Simulation summary

- InGaZnO4 in a low-density amorphous state at 4.75 g/cm³, O atom (bonded to 1 Ga and 2 Zn; to 1 In, 1 Ga and 2 Zn without the defect; 3.29 Å from the defect) at two interstitial H from a split H2 (charge 0; as one H on metal and a hydroxyl; the metals nearest to either H are Zn at 1.6 Å, Ga at 2.5 Å, Zn at 2.5 Å, Ga at 3.2 Å and In at 3.7 Å): r2SCAN meta-GGA (remark: such values missed their lab check; a learned potential made the glass) ¹⁷O quadrupole coupling C_Q (eQV_zz/h) 3.59 MHz, EFG tensor asymmetry 0.54
- amorphous InGaO_x (In/Ga = 1/5), O atom (bonded to 3 Ga at 1.90 to 2.10 Å), defect-free, melt-quenched sample 5: LAK on r²SCAN geometries (remark: such values missed their lab check; a learned potential made the glass) ¹⁷O quadrupole coupling C_Q (eQV_zz/h) -3.23 MHz